{"compound": "SrSnO3", "space_group": "Pm-3m", "system": "on the lattice of SrTiO3", "method": "PBEsol", "K_0 [GPa]": 273}
{"compound": "W3MoS6Se2", "space_group": "P3m1", "system": "under uniaxial strain of -1.5% in the [11-20] direction", "method": "PBE+D3(BJ)", "average Poisson strain [%]": 0.251}
{"compound": "nickel diselenide", "space_group": "Pa-3", "system": "biaxially strained by -1.5% in the (111) plane", "method": "PBEsol", "lattice parameter along the a axis [Å]": 5.803, "ρ [g cm⁻³]": 7.369, "⟨d_NN⟩ [Å]": 2.393, "distance from selenium to the closest atom in its first coordination shell [Å]": 2.382, "maximum first-shell bond length around selenium [Å]": 2.590, "(111) out-of-plane strain [%]": 1.369, "experiment": "unstrained NiSe2 (Pa-3): density = 6.7948 g/cm³ (300 K); unstrained NiSe2 (pyrite, Pa-3): a = 5.96 Å"}
{"compound": "ScIn3N4", "space_group": "Pm-3m", "system": "biaxially strained by -1.5% in the (001) plane", "method": "MACE-MPA-0+D3(BJ) (machine-learned potential)", "mean atomic volume [A^3/atom]": 12}
{"compound": "InGaAl2N4", "space_group": "Pm", "system": "+1% biaxial strain in the (001) plane", "method": "PET-OMat-S (machine-learned potential)", "mean atomic volume [A^3/atom]": 12}
{"compound": "PbMgSeTe", "space_group": "P3m1", "method": "PBEsol", "hole conductivity effective mass (directional harmonic mean) [m_0]": 0.449}
{"compound": "PbCaZr2O6", "space_group": "P4/mmm", "method": "MACE-MPA-0 (machine-learned potential)", "mean atomic volume [A^3/atom]": 15}
{"compound": "TiPdPt2Si3Ge", "space_group": "Pm", "method": "PET-OMat-S (machine-learned potential)", "mean atomic volume [A^3/atom]": 16}
{"compound": "β-Y2Si2O7", "space_group": "C2/m", "method": "PBEsol", "theoretical bandgap energy [eV]": 4.8}
{"compound": "GeBi3SbTe7", "space_group": "P3m1", "method": "rVV10", "lattice parameter along the a axis [Å]": 4.438, "lattice parameter c [Å]": 24.17, "ρ [g cm⁻³]": 6.906, "⟨d_NN⟩ [Å]": 3.111, "distance from germanium to the closest atom in its first coordination shell [Å]": 3.067, "maximum first-shell bond length around germanium [Å]": 3.077}
{"compound": "3R-tungsten(IV) sulfide", "space_group": "R3m", "method": "LDA", "elastic modulus C33 [GPa]": 65.57, "elastic modulus C44 [GPa]": 28.42, "Poisson's ratio (Voigt–Reuss–Hill average)": 0.200}
{"compound": "BaBiO2Cl", "space_group": "Cmcm", "system": "+2% biaxial strain in the (001) plane", "method": "PBE+D4", "hole conductivity effective mass (directional harmonic mean) [m_0]": 2.801}
{"compound": "hexagonal lanthanum sesquioxide", "system": "biaxially strained by +3% in the (0001) plane", "method": "GW (G₀W₀@PBE)", "theoretical bandgap energy [eV]": 5.2, "experiment": "unstrained La2O3 (P-3m1): band gap = 6.0 eV (indirect, approximate)"}
{"compound": "Al6NP3Sb2", "space_group": "P3m1", "method": "SCAN", "remark": "doubtful: it includes the strain energy of another functional's geometry", "formation energy [eV atom⁻¹]": -0.4}
{"compound": "CoAg2Cu", "space_group": "Pmm2", "system": "+3% biaxial strain in the (001) plane", "method": "WC", "near-Fermi-level density of states (DOS, window half-width ≈ 0.2 eV) [states/eV per atom]": 1.014, "spin polarization near the Fermi level [%]": -71.25, "largest atomic spin magnetic moment [μB]": 1.640}
{"compound": "InGaSe2", "space_group": "R3m", "method": "PBEsol+D3(BJ)", "hole conductivity effective mass (directional harmonic mean) [m_0]": 0.101, "Voigt–Reuss–Hill shear modulus [GPa]": 20.99, "E_Hill [GPa]": 52.84, "elastic modulus C11 [GPa]": 81.19, "elastic modulus C12 [GPa]": 25.83}